Calculated properties

LaSr2NaSe4 [P2/m], (001)-plane biaxial strain: -1.5%, cell clamped out of plane; vdW-DF-cx; computed VBM–CBM gap 1.42 eV
AuZrBeLi [F-43m]; GW (G0W0 from PBEsol); computed VBM–CBM gap 1.13 eV
CaGeO [P4/nmm], lattice fixed to that of CaGeN; HISS; computed VBM–CBM gap 0.00 eV
PbIn4P4Se [R3m], on the lattice of CdIn4P4Se; LDA; computed VBM–CBM gap 0.32 eV
α-WCl6, at 2 gigapascals; r²SCAN+D3(BJ); computed VBM–CBM gap 1.72 eV
Zn3AgKS2O2 [Cm]; MN12-SX; computed VBM–CBM gap 2.04 eV
BiZn3Sr3As2H3 [R3], at 10 gigapascals; HSE06; computed VBM–CBM gap 1.77 eV
Zr2TiN [Immm]; PBEsol+DMFT; computed VBM–CBM gap 0.00 eV